Relaxed structures from a DFT study of these cases:
- Sn on Co's site in CoSi2 (Fm-3m)
- Sn on Si's site in CoSi2 (Fm-3m)
- an added Sn atom in CoSi2 (Fm-3m)
- Sn on Si's site near Si on Co's site in CoSi2 (Fm-3m)

They can include metastable forms and reference structures, such as a clean host or a free molecule. Learned potentials proposed many of the starting structures, and made any amorphous part.

A periodic cell (Co64Si128Sn), relaxed in r2SCAN:
193
Lattice="0 10.632 10.632 10.632 0 10.632 10.632 10.632 0" pbc="T T T"
Si 1.336 1.323 1.335
Si 3.991 3.986 1.328
Si 6.645 6.644 1.312
Si 9.301 9.295 1.33
Co 5.318 2.663 2.661
Co 2.675 5.315 2.672
Co 5.314 7.963 2.657
Co 7.971 10.624 2.666
Co 10.643 13.282 2.67
Si 6.645 6.639 3.938
Si 3.993 1.321 3.983
Si 1.33 3.988 3.989
Si 3.982 3.979 3.983
Si 6.642 3.99 3.95
Si 3.981 6.65 3.982
Si 9.304 6.645 3.953
Si 6.63 9.32 3.97
Si 9.324 9.321 3.968
Si 11.964 9.301 3.989
Si 11.953 11.94 3.979
Si 9.301 11.96 3.995
Co 10.633 5.322 5.315
Co 7.984 8.014 5.276
Co 5.314 10.633 5.327
Co 10.634 10.632 5.322
Co 15.947 10.63 5.325
Co 7.978 13.29 5.32
Co 13.269 13.26 5.293
Co 10.644 15.945 5.333
Co 5.29 5.317 5.371
Si 6.512 6.879 6.411
Si 6.56 3.795 6.452
Si 9.393 3.886 6.51
Si 9.397 6.769 6.521
Si 6.641 1.288 6.649
Si 3.906 3.932 6.588
Si 1.332 6.644 6.646
Si 11.994 6.647 6.643
Si 3.901 6.696 6.594
Si 3.981 9.308 6.64
Si 9.304 9.337 6.645
Si 11.97 9.308 6.644
Si 14.62 9.294 6.647
Si 6.645 11.978 6.646
Si 11.956 11.957 6.649
Si 14.611 11.95 6.643
Si 11.965 14.614 6.645
Si 6.645 9.352 6.651
Si 9.309 11.97 6.651
Si 9.301 14.618 6.651
Si 7.942 5.447 7.843
Co 5.293 2.719 7.97
Co 2.735 5.313 7.977
Co 5.724 5.326 7.964
Co 5.29 7.919 7.973
Co 10.633 7.975 7.968
Co 2.675 10.617 7.975
Co 7.969 10.639 7.978
Co 13.295 10.633 7.974
Co 5.318 13.292 7.977
Co 10.644 13.301 7.975
Co 7.976 15.946 7.976
Co 10.644 18.589 7.977
Si 9.31 1.228 9.304
Sn 9.32 3.954 9.336
Si 12.053 3.983 9.307
Si 14.626 6.649 9.308
Si 12.005 6.662 9.304
Si 1.33 9.301 9.302
Si 3.982 9.307 9.311
Si 6.642 9.34 9.3
Si 9.309 9.34 9.302
Si 11.969 9.307 9.304
Si 14.619 9.293 9.295
Si 17.273 9.28 9.308
Si 14.608 11.95 9.306
Si 17.257 11.901 9.299
Si 3.991 11.962 9.303
Si 6.645 11.976 9.308
Si 9.309 11.972 9.301
Si 11.956 11.956 9.302
Si 6.652 14.618 9.304
Si 9.301 14.617 9.304
Si 11.961 14.615 9.307
Si 9.301 17.271 9.304
Si 11.965 17.277 9.308
Si 3.906 6.702 9.358
Si 9.393 6.78 9.404
Si 14.528 14.561 9.361
Si 6.498 3.77 9.52
Si 6.56 6.838 9.495
Co 5.293 5.32 10.571
Co 13.303 7.986 10.637
Co 5.318 10.629 10.627
Co 10.633 10.633 10.631
Co 15.934 10.618 10.626
Co 2.666 13.279 10.643
Co 7.977 13.288 10.634
Co 5.318 15.945 10.63
Co 10.644 15.947 10.621
Co 7.978 18.601 10.632
Co 10.643 21.252 10.639
Co 10.698 5.39 10.7
Co 7.989 7.995 10.658
Co 18.545 13.203 10.719
Co 13.264 13.261 10.66
Co 13.269 18.629 10.662
Si 6.645 14.614 11.946
Si 9.309 14.62 11.95
Si 11.981 3.985 11.98
Si 6.641 6.641 12.002
Si 14.623 6.641 11.955
Si 9.308 6.659 12.013
Si 11.998 6.674 11.998
Si 3.993 9.307 11.969
Si 6.641 9.315 11.977
Si 9.317 9.319 11.981
Si 11.963 9.305 11.963
Si 14.622 9.3 11.969
Si 17.274 9.294 11.958
Si 11.947 11.945 11.977
Si 17.239 11.917 12.005
Si 19.951 11.933 11.989
Si 3.996 11.955 11.966
Si 6.644 11.962 11.96
Si 9.301 11.962 11.96
Si 14.618 11.954 11.968
Si 11.956 14.62 11.966
Si 14.608 14.615 11.972
Si 17.257 14.623 12.021
Si 9.309 17.271 11.952
Si 11.956 17.273 11.965
Si 14.611 17.279 11.972
Si 11.953 19.943 11.982
Si 9.31 3.986 12.062
Co 10.636 7.982 13.307
Co 2.667 10.627 13.295
Co 7.971 10.631 13.291
Co 13.295 10.63 13.292
Co 10.633 13.291 13.289
Co 15.934 13.296 13.304
Co 7.969 15.944 13.282
Co 13.295 15.948 13.288
Co 18.593 15.952 13.306
Co 10.634 18.6 13.29
Co 15.947 18.597 13.292
Si 9.309 6.642 14.635
Si 11.958 6.64 14.622
Si 6.642 9.298 14.623
Si 9.294 9.298 14.624
Si 11.957 9.315 14.607
Si 14.624 9.306 14.615
Si 6.641 11.945 14.607
Si 9.317 11.94 14.603
Si 11.963 11.959 14.617
Si 14.622 11.953 14.621
Si 17.274 11.963 14.628
Si 9.309 14.62 14.582
Si 11.969 14.618 14.615
Si 14.619 14.627 14.629
Si 17.273 14.614 14.642
Si 19.941 14.621 14.641
Si 11.97 17.278 14.614
Si 14.62 17.275 14.627
Si 17.274 17.281 14.64
Si 14.626 19.932 14.622
Co 13.269 7.997 15.925
Co 10.636 10.615 15.94
Co 7.989 13.264 15.927
Co 13.303 13.285 15.936
Co 13.294 18.608 15.945
Co 15.949 15.948 15.954
Co 18.608 18.602 15.952
Si 11.998 11.924 17.248
Si 9.309 9.287 17.28
Si 11.958 9.299 17.282
Si 9.308 11.909 17.263
Si 14.623 11.967 17.281
Si 12.005 14.618 17.26
Si 14.626 14.614 17.273
Si 17.28 14.619 17.28
Si 14.625 17.281 17.273
Si 17.282 17.273 17.28
Si 19.932 17.274 17.28
Si 17.274 19.914 17.273
Co 10.698 13.222 18.532
Co 13.302 15.953 18.601
Co 15.949 18.6 18.606
Co 18.593 21.248 18.602
Si 11.981 11.942 19.936
Si 14.631 14.614 19.94
Si 17.28 17.274 19.935
Si 19.941 19.913 19.933

A periodic cell (Co63Si128Sn), relaxed in r2SCAN:
192
Lattice="0 10.632 10.632 10.632 0 10.632 10.632 10.632 0" pbc="T T T"
Co 5.324 5.324 -0.002
Si 4.003 4.003 1.331
Si 6.639 6.639 1.336
Sn 1.355 1.355 1.355
Si 9.199 9.199 1.423
Co 5.325 2.667 2.667
Co 2.667 5.325 2.667
Co 7.974 5.313 2.66
Co 5.313 7.974 2.66
Co 10.626 7.973 2.657
Co 7.973 10.626 2.657
Si 4.003 1.331 4.003
Si 1.331 4.003 4.003
Si 3.991 3.991 3.991
Si 6.649 3.992 3.992
Si 3.992 6.649 3.992
Si 6.644 6.644 3.987
Si 9.299 6.638 3.993
Si 6.638 9.299 3.993
Si 9.298 9.298 4.017
Si 11.96 9.282 4.034
Si 9.282 11.96 4.034
Si 11.963 11.963 4.082
Co 5.324 -0.002 5.324
Co 2.667 2.667 5.325
Co 7.974 2.66 5.313
Co -0.002 5.324 5.324
Co 5.319 5.319 5.319
Co 10.629 5.315 5.315
Co 2.66 7.974 5.313
Co 7.97 7.97 5.319
Co 5.315 10.629 5.315
Co 10.625 10.625 5.327
Si 6.639 1.336 6.639
Si 3.992 3.992 6.649
Si 6.644 3.987 6.644
Si 9.299 3.993 6.638
Si 1.336 6.639 6.639
Si 3.987 6.644 6.644
Si 6.645 6.645 6.645
Si 9.302 6.646 6.646
Si 11.951 6.646 6.646
Si 3.993 9.299 6.638
Si 6.646 9.302 6.646
Si 14.616 9.303 6.65
Si 6.646 11.951 6.646
Si 14.621 11.959 6.649
Si 9.303 14.616 6.65
Si 11.959 14.621 6.649
Si 9.297 9.297 6.654
Si 11.963 9.297 6.655
Si 9.297 11.963 6.655
Si 11.962 11.962 6.66
Co 5.313 2.66 7.974
Co 10.626 2.657 7.973
Co 2.66 5.313 7.974
Co 7.97 5.319 7.97
Co 5.319 7.97 7.97
Co 10.629 7.975 7.975
Co 15.943 7.972 7.972
Co 2.657 10.626 7.973
Co 7.975 10.629 7.975
Co 13.287 10.632 7.976
Co 10.632 13.287 7.976
Co 7.972 15.943 7.972
Si 9.199 1.423 9.199
Si 1.423 9.199 9.199
Si 6.638 3.993 9.299
Si 9.298 4.017 9.298
Si 11.96 4.034 9.282
Si 3.993 6.638 9.299
Si 6.646 6.646 9.302
Si 14.616 6.65 9.303
Si 9.297 6.654 9.297
Si 11.963 6.655 9.297
Si 4.017 9.298 9.298
Si 6.654 9.297 9.297
Si 9.304 9.304 9.304
Si 11.959 9.303 9.303
Si 14.609 9.301 9.301
Si 17.235 9.302 9.302
Si 4.034 11.96 9.282
Si 6.655 11.963 9.297
Si 9.303 11.959 9.303
Si 11.96 11.96 9.306
Si 14.611 11.963 9.301
Si 17.246 11.959 9.299
Si 6.65 14.616 9.303
Si 9.301 14.609 9.301
Si 11.963 14.611 9.301
Si 14.616 14.616 9.304
Si 9.302 17.235 9.302
Si 11.959 17.246 9.299
Co 7.973 2.657 10.626
Co 5.315 5.315 10.629
Co 10.625 5.327 10.625
Co 2.657 7.973 10.626
Co 7.975 7.975 10.629
Co 13.287 7.976 10.632
Co 5.327 10.625 10.625
Co 10.631 10.631 10.631
Co 15.939 10.632 10.632
Co 7.976 13.287 10.632
Co 13.288 13.288 10.631
Co 10.632 15.939 10.632
Si 9.282 4.034 11.96
Si 11.963 4.082 11.963
Si 6.646 6.646 11.951
Si 14.621 6.649 11.959
Si 9.297 6.655 11.963
Si 11.962 6.66 11.962
Si 4.034 9.282 11.96
Si 6.655 9.297 11.963
Si 9.303 9.303 11.959
Si 11.96 9.306 11.96
Si 14.611 9.301 11.963
Si 17.246 9.299 11.959
Si 4.082 11.963 11.963
Si 6.66 11.962 11.962
Si 9.306 11.96 11.96
Si 11.96 11.96 11.96
Si 14.608 11.962 11.962
Si 17.238 11.961 11.961
Si 6.649 14.621 11.959
Si 9.301 14.611 11.963
Si 11.962 14.608 11.962
Si 14.617 14.617 11.959
Si 17.269 14.625 11.961
Si 9.299 17.246 11.959
Si 11.961 17.238 11.961
Si 14.625 17.269 11.961
Si 19.792 12.065 12.065
Si 12.065 19.792 12.065
Co 10.632 7.976 13.287
Co 7.976 10.632 13.287
Co 13.288 10.631 13.288
Co 10.631 13.288 13.288
Co 15.943 13.29 13.29
Co 13.29 15.943 13.29
Co 18.591 15.962 13.292
Co 15.962 18.591 13.292
Co 21.186 13.354 13.354
Co 13.354 21.186 13.354
Si 9.303 6.65 14.616
Si 11.959 6.649 14.621
Si 6.65 9.303 14.616
Si 9.301 9.301 14.609
Si 11.963 9.301 14.611
Si 14.616 9.304 14.616
Si 6.649 11.959 14.621
Si 9.301 11.963 14.611
Si 11.962 11.962 14.608
Si 14.617 11.959 14.617
Si 17.269 11.961 14.625
Si 9.304 14.616 14.616
Si 11.959 14.617 14.617
Si 14.619 14.619 14.619
Si 17.271 14.618 14.618
Si 11.961 17.269 14.625
Si 14.618 17.271 14.618
Si 17.275 17.275 14.627
Si 19.9 14.654 14.654
Si 14.654 19.9 14.654
Co 7.972 7.972 15.943
Co 10.632 10.632 15.939
Co 13.29 13.29 15.943
Co 15.947 15.947 15.947
Co 18.591 13.292 15.962
Co 13.292 18.591 15.962
Si 9.302 9.302 17.235
Si 11.959 9.299 17.246
Si 9.299 11.959 17.246
Si 11.961 11.961 17.238
Si 14.625 11.961 17.269
Si 11.961 14.625 17.269
Si 14.618 14.618 17.271
Si 17.275 14.627 17.275
Si 14.627 17.275 17.275
Si 17.277 17.277 17.277
Si 19.925 17.269 17.269
Si 17.269 19.925 17.269
Co 15.962 13.292 18.591
Co 13.292 15.962 18.591
Co 21.259 18.594 18.594
Co 18.594 21.259 18.594
Si 12.065 12.065 19.792
Si 19.784 19.784 19.784
Si 14.654 14.654 19.9
Si 17.269 17.269 19.925
Co 13.354 13.354 21.186
Si 21.155 21.155 21.155
Co 18.594 18.594 21.259
